First-principles data

r2SCAN gives U4Al7Si5(112) in I4/mmm, #139 (terminated by U4Al7Si5 over U4Al7Si5) an outward displacement of the outermost Si atoms relative to the slab centre of 0.00 Å. DD-RSH-CAM predicts that a W dopant on a Nb site in InNbO4 in P2/c, #13 has an emission linewidth at room temperature for hole capture by the 0 charge state of 0.73 eV. HSE06 gives the Li-vacancy pair (Li(Zn)–V(Zn)) in InGaZnO4 in P2/m, #10 (an ordered alloy) a pairing energy for Li(Zn)′ + V(Zn)′ -> (Li(Zn)-V(Zn))′′ (positive means attraction) of -0.07 eV and a pairing energy for Li(Zn)′ + V(Zn)′′ -> (Li(Zn)-V(Zn))′′′ (positive means attraction) of -0.77 eV. HSE06 gives K2Te(110) in Fm-3m, #225 (terminated by half a plane of K2Te over K2Te, from the bulk band edges) an ionization potential (IP) of 4.61 eV. r2SCAN gives L12 Mn3Ge(100) (terminated by 2 Mn over Ge) a WF of 4.21 eV. HSE06 predicts that delafossite AgInO2(01-15) in R-3m, #166 (terminated by half a plane of Ag over O, from the bulk band edges) has an ionization potential (IP) of 5.74 eV. HSE06 gives Sn on In's site in InGa3N4 in P-43m (remark: further charges may be stable) a charge-state transition level (+1/0) referenced to the VBM of 2.13 eV and a charge-state transition level (+1/0) under the CBM of 0.02 eV. r2SCAN gives Ca3AlO(111) in Pm-3m, #221 (terminated by half a plane of O over Ca3Al) a WF of 3.60 eV. HSE06 predicts that a Ni dopant on a Cd site in ordered Hg0.5Cd0.5O in R-3m, #166 has a charge-state transition level (+1/0) referenced to the VBM of 0.45 eV and a charge-state transition level (+1/0) under the CBM of 1.46 eV. r2SCAN with HSE06 band edges gives a Mg antisite on the Ca site in CaMgSi2O6 in C2/c, #15 (in the growth that favours it most) a formation energy ΔEf with the Fermi level at the center of the bandgap of -0.04 eV. r2SCAN+rVV10 with HSE06 band edges predicts that a H interstitial defect in Ba3SnP3 in P2_1/c, #14 (in the growth that favours it most) has an E_form at the VBM (q = +1) of 0.44 eV, an E_form at the VBM (q = 0) of 1.58 eV and an E_form at the VBM (q = -1) of 1.65 eV. r2SCAN+rVV10 predicts that LaYb3S6(100) in P2_1/m, #11 (terminated by S over YbS) has an outward displacement of the outermost S atoms relative to the slab centre of 0.10 Å. r2SCAN predicts that RuO2(111) in Pa-3, #205 (terminated by 3 O over O) has an outward displacement of the outermost O atoms relative to the slab centre of -0.08 Å. HSE06 gives a N dopant on an O site in DyBi2O4I in P4/mmm, #123 (remark: 4f levels left out) a charge-state transition level (+3/+2) referenced to the VBM of 0.35 eV and a charge-state transition level (+3/+2) under the CBM of 1.82 eV. r2SCAN with HSE06 band edges gives a F dopant on an O site in YMo2SbO9 in C2/c, #15 (site 8f at 0.08 0.01 0.9, in the growth that favours it most) a formation energy ΔEf with the Fermi level at the center of the bandgap of 0.62 eV. r2SCAN gives a neutral Sr vacancy in SrPt2ZnAl in I-4m2, #119 (Sr-rich) an unrelaxed formation energy E_f of 3.84 eV and a change in total magnetization of 0.0 μB. HSE06 gives the (100) surface of Ca4O(PO4)2 in P21 (ending in Ca (out of CaO) over Ca, O (out of CaO), 2 O and O, from the bulk band edges) a CBM depth below vacuum of -0.53 eV. HSE06 predicts that a random alloy of Hf0.233Zr0.767S3 in P21/m has a computed energy gap including spin-orbit interaction of 1.97 eV, a computed lowest direct bandgap of 2.05 eV and a computed band gap bowing parameter of 0.05 eV. r2SCAN gives YAgSi(11-21) in P-62m, #189 (terminated by 2 Si over 2 Y) a WF of 3.96 eV. r2SCAN+rVV10 predicts that a self-trapped hole polaron in ordered Mg0.25Cd0.75Se in P-43m, #215 (remark: no self-trapped carrier was found) has a self-trapping energy EST of 0.00 eV. r2SCAN with HSE06 band edges predicts that a Co interstitial defect in beta-SiC (in the growth that favours it most) has a formation energy ΔEf with the Fermi level at the center of the bandgap of 4.72 eV. r2SCAN with HSE06 band edges predicts that a N dopant on a P site in FeSi4P4 in P1, #1 (site 1a at 0.76 0.64 0.56, in the growth that favours it most) has a formation energy ΔEf with the Fermi level at the center of the bandgap of 2.01 eV. r2SCAN gives a random mixed crystal of Rh0.508Au0.492 in Fm-3m, #225 a cell volume per atom of 15.6 A^3/atom. r2SCAN gives CuSi2P3(010) in Imm2, #44 (terminated by SiP over CuP) a surface energy γ of 1.08 J/m2.